Simulation summary

ThNi$_{2}$Sn$_{2}$(103) surface [P4/nmm, #129], NM calculation | r2SCAN | surface energy σ: 1.3 J/m^2
wurtzstannite CZGeS(110) surface | r2SCAN | surface energy σ: 0.3 J/m^2
Sc$_{2}$RuZn$_{3}$(01$\bar{1}$2) surface [R$\bar{3}$m, #166] | r2SCAN+rVV10 | surface energy σ: 1.9 J/m^2
HfTaAlC(10$\bar{1}$0) surface [P6$_{3}$mc, #186] | r2SCAN | surface energy σ: 2.1 J/m^2
orthorhombic perovskite calcium zirconium trioxide(121) surface | r2SCAN+rVV10 | surface energy σ: 1.6 J/m^2
ordered Hg$_{0.25}$Cd$_{0.75}$Se(210) surface [Pmn2$_{1}$, #31] | r2SCAN+rVV10 | surface energy σ: 0.4 J/m^2
Sc$_{2}$AsS(10$\bar{1}$0) surface [P6$_{3}$/mmc, #194] | r2SCAN | surface energy σ: 0.9 J/m^2
Sc$_{2}$Pd$_{2}$In(112) surface [P4$_{2}$/mnm, #136] | r2SCAN | surface energy σ: 1.4 J/m^2